We ran HSE06 hybrid DFT on BeCu3LuS4 (Cc) and found that its calculated smallest direct band-gap energy E_g,dir is 2.87 eV.

When cubic NbMgF6 is calculated with r2SCAN meta-GGA, the calculated smallest direct band-gap energy E_g,dir is 0.68 eV.